DFT results

| formula | symmetry | functional | result |
|---|---|---|---|
| C36H26Cl2N2O8 | P-1 | r2SCAN+rVV10 | splitting of the top two valence bands 0.53 eV |
| Ca5Mn3O24Ti5Y3 | P1 | r2SCAN+U | electron band mass 2.30 m_e |
| ILaN2Th | P2_1/m | hybrid DFT (HSE06) | theoretical lowest direct bandgap 3.19 eV; theoretical fundamental gap including spin–orbit effects 2.87 eV; theoretical smallest direct gap including spin–orbit coupling (SOC) 3.14 eV |
| Ag2Cl8CsNb | P-1 | r2SCAN+rVV10 | average volume per atom 28.7 Å3/atom |